First-principles data

monoclinic La3NPSb (space group P21/m, no. 11) by SevenNet-l3i5 (machine-learned potential) -> V/N 30.8 Å^3/atom
triclinic TaIr2 (space group P-1, no. 2) by DFT (r2SCAN) -> V/N 15.4 Å^3/atom
monoclinic ordered Hf0.5Zr0.5S1.75Se0.25 (space group Cm, no. 8) by r²SCAN+D3(BJ) -> V/N 22.8 Å^3/atom
monoclinic YZrSe3 (space group P21/m, no. 11) by PET-MAD-S 1.6 (machine-learned potential) -> V/N 24.3 Å^3/atom